Formula & Space group & Theory & V/N [Å3/atom] \\
\hline
ordered ZnTe0.75S0.25 & P-43m & DFT-PBEsol & 26 \\
SnCuBa & C2/m & PET-MAD-S 1.6 (machine-learned potential) & 30 \\
NiCu3Ba2P8 & P-4m2 & SOGGA & 18 \\
NiBi (nickel bismuthide) & Cmcm & PET-OMat-S (machine-learned potential) & 19 \\